Calculated properties

Cu2O(100) with 5.6 bridging OH/nm² (model of native copper oxide), reaction HfCl4 → HfCl3* + Cl* at a full inhibitor layer of (dimethylamino)trimethylsilane (bound by SiMe3(NMe2) + H* → SiC3H9* + C2H7N; 2.8 per nm²), in-plane cell area 1.43 nm², pressure of the gas 10 Pa; transition-state theory on optB88-vdW//r²SCAN+rVV10 (remark: not checked against measurements; with estimated vibrations); k_B T² d ln k/dT for the reaction from the adsorbed state at 250 °C 1.30 eV; log10 of the forward rate constant from the adsorbed state (s⁻¹) at 250 °C -1.5; log10 of the reaction probability at 250 °C -14.4
bare WC(0001), ending in W, reaction MoCl5 → MoCl4* + Cl* at a full inhibitor layer of aniline (bound by aniline → C6H6N* + ½ H2; 3.4 per nm²), less one molecule per cell,, in-plane cell area 0.88 nm², pressure of the gas 10 Pa; transition-state theory on rev-vdW-DF2//r²SCAN+rVV10 (remark: not checked against measurements; from a constrained structure, not a true saddle; the true top may be higher; with estimated vibrations); k_B T² d ln k/dT for the reaction from the adsorbed state at 400 °C 0.51 eV; log10 of the forward rate constant from the adsorbed state (s⁻¹) at 400 °C 9.4; lg(k_rev/s⁻¹), T = 400 °C 11.9; log10 of the gross forward rate per site in s⁻¹ at 400 °C, not corrected for the reverse reaction 4.1
bare W(110), reaction Mo(cht)(CO)3 → C10H7MoO3* + H* (by C-H scission; Mo(cht)(CO)3 = tricarbonyl(cycloheptatriene)molybdenum) at a full inhibitor layer of bis(dimethylamino)dimethylsilane (bound by SiMe2(NMe2)2 → SiC4H12N* + C2H6N*; 1.3 per nm²), less one molecule per cell,, 1.48 nm² cell, gas at 10 Pa; transition-state theory on r²SCAN+rVV10 (remark: not checked against measurements; with estimated vibrations); k_B T² d ln k/dT for the reaction from the adsorbed state at 250 °C 0.69 eV; log10 of the prefactor of the reaction from the adsorbed state in s⁻¹ at 250 °C 13.1; log10 of the forward rate constant from the adsorbed state (s⁻¹) at 250 °C 6.4; lg(k_rev/s⁻¹), T = 250 °C 4.6; log10 of the reaction probability at 250 °C 0.0
non-crystalline SiO2 with 4.1 surface OH groups per square nanometer, reaction [C4H10O3P]* + Ru(chd)(CO)3 → [C4H10O3P]Ru(chd)(CO)2* + CO (Ru(chd)(CO)3 = tricarbonyl(1,3-cyclohexadiene)ruthenium) at a full inhibitor layer of butylphosphonic acid (bound by BuPO3H2 + OH* → PC4H10O3* + H2O; 3.4 per nm²), in-plane cell area 1.45 nm², pressure of the gas 10 Pa; transition-state theory on HSE06-D3(BJ)//r²SCAN+rVV10 (remark: not checked against measurements; from a constrained structure, not a true saddle; one patch of a glass that a learned potential made; the slab has a lower form; with estimated vibrations); k_B T² d ln k/dT for the reaction from the adsorbed state at 250 °C 1.78 eV; log10 of the forward rate constant from the adsorbed state (s⁻¹) at 250 °C -3.2; lg(k_rev/s⁻¹), T = 250 °C 9.3; log10 of the reaction probability at 250 °C -16.1
OH-terminated wz-CoO(0001), 5.7 bridge-bonded OH per nm², a model for cobalt's native oxide, reaction O-H* + MoO2Cl2 → O-MoO2Cl* + HCl at a full inhibitor layer of acetic acid (bound by AcOH + OH* → C2H3O2* + H2O; 5.7 per nm²), less one molecule per cell,, in-plane cell area 1.40 nm², pressure of the gas 10 Pa; transition-state theory on optB88-vdW//r²SCAN+rVV10 (remark: not checked against measurements; a higher saddle may lie on the way; this method nearly closes the oxide's gap; with estimated vibrations); k_B T² d ln k/dT for the reaction from the adsorbed state at 400 °C 0.77 eV; log10 of the forward rate constant from the adsorbed state (s⁻¹) at 400 °C 7.4; lg(k_rev/s⁻¹), T = 400 °C 10.0; log10 of the reaction probability at 400 °C 0.0
bare Ru(0001), reaction HfCp(NMe2)3 → C11H22HfN3* + H* (by C-H scission; HfCp(NMe2)3 = (cyclopentadienyl)tris(dimethylamido)hafnium) at a full inhibitor layer of butylamine (bound by BuNH2 → C4H10N* + ½ H2; 2.5 per nm²), 1.57 nm² cell, gas at 10 Pa; transition-state theory on rev-vdW-DF2//r²SCAN+rVV10 (remark: not checked against measurements; the inhibitors move aside, over an unknown barrier; with estimated vibrations); k_B T² d ln k/dT for the reaction from the adsorbed state at 250 °C 1.13 eV; log10 of the forward rate constant from the adsorbed state (s⁻¹) at 250 °C -2.5; lg(k_rev/s⁻¹), T = 250 °C 0.5; log10 of the reaction probability at 250 °C -15.7
bare Cu(111), reaction [C2H5S]* + Hf(NMe2)4 → NMe2* + [C2H5S]Hf(NMe2)3 (Hf(NMe2)4 = tetrakis(dimethylamido)hafnium) at a full inhibitor layer of ethanethiol (bound by EtSH → C2H5S* + ½ H2; 6.1 per nm²), 1.48 nm² cell, gas at 10 Pa; transition-state theory on r²SCAN+rVV10 (remark: not checked against measurements; a higher saddle may lie on the way; a surface atom is drawn up, over an unknown barrier; an inhibitor lifts off the surface, over an unknown barrier; from a constrained structure, not a true saddle; includes a rearrangement of the surface; the top may be a constrained point on the way into the layer; with estimated vibrations); k_B T² d ln k/dT for the reaction from the adsorbed state at 250 °C 3.05 eV; log10 of the prefactor of the reaction from the adsorbed state in s⁻¹ at 250 °C 9.9; log10 of the forward rate constant from the adsorbed state (s⁻¹) at 250 °C -19.5; lg(k_rev/s⁻¹), T = 250 °C 5.0; log10 of the reaction probability at 250 °C -34.8
amorphous Si3N4 with 4.3 NH2 and 4.3 NH per nm², reaction N-H* + HfCl4 → N-HfCl3* + HCl at a full inhibitor layer of pivalic acid (bound by tBuCOOH + NH2* → C5H9O2* + NH3; 3.4 per nm²), less one molecule per cell,, 1.16 nm² cell, gas at 10 Pa; transition-state theory on ωB97M-V//r²SCAN+rVV10 (remark: not checked against measurements; from a constrained structure, not a true saddle; its edge-sharing tetrahedra may be unusually reactive; one patch of a glass that a learned potential made; the slab has a lower form; the true top may be higher; with estimated vibrations); k_B T² d ln k/dT for the reaction from the adsorbed state at 250 °C 2.02 eV; log10 of the forward rate constant from the adsorbed state (s⁻¹) at 250 °C -6.3; log10 of the reaction probability at 250 °C -8.6
non-crystalline Al2O3 with 7.2 surface OH groups per square nanometer, reaction Mo(CO)6 → Mo(CO)5* + CO at a full inhibitor layer of 1,2,4-triazole (bound by triazole + OH* → C2H2N3* + H2O; 2.7 per nm²), in-plane cell area 1.11 nm², pressure of the gas 10 Pa; transition-state theory on ωB97M-V//r²SCAN+rVV10 (remark: not checked against measurements; one patch of a glass that a learned potential made; the slab has a lower form; with estimated vibrations); k_B T² d ln k/dT for the reaction from the adsorbed state at 250 °C 1.58 eV; log10 of the forward rate constant from the adsorbed state (s⁻¹) at 250 °C -3.3; lg(k_rev/s⁻¹), T = 250 °C 6.7; log10 of the reaction probability at 250 °C -12.4
hydroxylated monoclinic ZrO2(-111) with 4.5 bridging OH nm⁻², reaction O-H* + Hf(MeCp)2Me2 → O-Hf(MeCp)2Me* + CH4 (Hf(MeCp)2Me2 = dimethylbis(methylcyclopentadienyl)hafnium), in-plane cell area 1.33 nm², pressure of the gas 10 Pa; transition-state theory on r²SCAN+rVV10 (remark: this method missed its lab check on sticking probabilities; a lower path may exist); k_B T² d ln k/dT for the reaction from the adsorbed state at 250 °C 0.40 eV; log10 of the prefactor of the reaction from the adsorbed state in s⁻¹ at 250 °C 11.6; log10 of the forward rate constant from the adsorbed state (s⁻¹) at 250 °C 7.7; lg(k_rev/s⁻¹), T = 250 °C -8.7; log10 of the reaction probability at 250 °C -0.5
clean Mo(110), reaction IMe → C5H7N2* + H* (by C-H scission; IMe = 1,3-dimethylimidazol-2-ylidene), in-plane cell area 1.12 nm², pressure of the gas 10 Pa; transition-state theory on rev-vdW-DF2//r²SCAN+rVV10 (remark: this method missed its lab check on sticking probabilities); k_B T² d ln k/dT for the reaction from the adsorbed state at 250 °C 0.78 eV; log10 of the forward rate constant from the adsorbed state (s⁻¹) at 250 °C 5.3; lg(k_rev/s⁻¹), T = 250 °C 1.3; log10 of the reaction probability at 250 °C 0.0
clean C54-TiSi2(001) surface, reaction Ru(cymene)(chd) → C16H21Ru* + H* (by C-H scission; Ru(cymene)(chd) = (1,3-cyclohexadiene)(p-cymene)ruthenium), in-plane cell area 1.57 nm², pressure of the gas 10 Pa; transition-state theory on optB88-vdW//r²SCAN+rVV10 (remark: r2SCAN+rVV10 missed its lab check on sticking probabilities; a higher saddle may lie on the way; the adsorbed molecule has a nearly broken bond; the slab has a lower form); k_B T² d ln k/dT for the reaction from the adsorbed state at 250 °C 0.26 eV; log10 of the forward rate constant from the adsorbed state (s⁻¹) at 250 °C 10.7
non-crystalline TiO2 with 4.1 surface OH groups per square nanometer, reaction O-[C3H9Si]* + Ru(EtCp)2 → O-Ru(EtCp)* + [C3H9Si]EtCp (Ru(EtCp)2 = bis(ethylcyclopentadienyl)ruthenium) at a full inhibitor layer of (dimethylamino)trimethylsilane (bound by SiMe3(NMe2) + H* → SiC3H9* + C2H7N; 3.4 per nm²), in-plane cell area 1.46 nm², pressure of the gas 10 Pa; transition-state theory on ωB97M-V//r²SCAN+rVV10 (remark: not checked against measurements; a higher saddle may lie on the way; one patch of a glass that a learned potential made; with estimated vibrations); k_B T² d ln k/dT for the reaction from the adsorbed state at 250 °C 4.26 eV; log10 of the forward rate constant from the adsorbed state (s⁻¹) at 250 °C -28.3; lg(k_rev/s⁻¹), T = 250 °C 5.2; log10 of the reaction probability at 250 °C -39.3
non-crystalline HfO2 with 6.7 surface OH groups per square nanometer, reaction [C4H7O2]* + HfCp(NMe2)3 → NMe2* + [C4H7O2]Hf(C5H5)(NMe2)2* (HfCp(NMe2)3 = (cyclopentadienyl)tris(dimethylamido)hafnium) at a full inhibitor layer of butanoic acid (bound by nPrCOOH + OH* → C4H7O2* + H2O; 5.0 per nm²), in-plane cell area 1.19 nm², pressure of the gas 10 Pa; transition-state theory on optB88-vdW//r²SCAN+rVV10 (remark: not checked against measurements; from a constrained structure, not a true saddle; one patch of a glass that a learned potential made; with estimated vibrations); k_B T² d ln k/dT for the reaction from the adsorbed state at 250 °C 4.18 eV; log10 of the forward rate constant from the adsorbed state (s⁻¹) at 250 °C -32.2; log10 of the reaction probability at 250 °C -42.2
clean (100)-oriented TiN surface, reaction WF6 → WF5* + F*, in-plane cell area 1.16 nm², pressure of the gas 10 Pa; transition-state theory on rev-vdW-DF2//r²SCAN+rVV10 (remark: this method missed its lab check on sticking probabilities; the path was followed in a higher electronic state); k_B T² d ln k/dT for the reaction from the adsorbed state at 250 °C 0.58 eV; log10 of the forward rate constant from the adsorbed state (s⁻¹) at 250 °C 7.6; lg(k_rev/s⁻¹), T = 250 °C -4.5; log10 of the reaction probability at 250 °C 0.0
clean Co(0001), reaction SiMe2(NMe2)2 → C6H17N2Si* + H* (by C-H scission; SiMe2(NMe2)2 = bis(dimethylamino)dimethylsilane), in-plane cell area 0.84 nm², pressure of the gas 10 Pa; transition-state theory on r²SCAN+rVV10 (remark: this method missed its lab check on sticking probabilities; crowded by its periodic images); k_B T² d ln k/dT for the reaction from the adsorbed state at 250 °C 0.54 eV; log10 of the prefactor of the reaction from the adsorbed state in s⁻¹ at 250 °C 12.4; log10 of the forward rate constant from the adsorbed state (s⁻¹) at 250 °C 7.2; lg(k_rev/s⁻¹), T = 250 °C 4.7; log10 of the reaction probability at 250 °C -0.4